Computed values

With r²SCAN+rVV10, we obtain for monoclinic Ac2C2I (C2/c, no. 15) an average imaginary part of the interband relative permittivity (800–2500 nm) of 7.2.

With DFT-r2SCAN, we obtain for hexagonal Nb4GaSiC2 (P-6m2, no. 187) an average imaginary part of the interband relative permittivity (800–2500 nm) of 37.

Calculations on orthorhombic Ca3Cu2Zn2Si4 (Immm, no. 71) with DFT-r2SCAN yield an average imaginary part of the interband relative permittivity (800–2500 nm) of 22.

With DFT-r2SCAN, we obtain for tetragonal Co5Pt (P4/mmm, no. 123) an average imaginary part of the interband relative permittivity (800–2500 nm) of 42.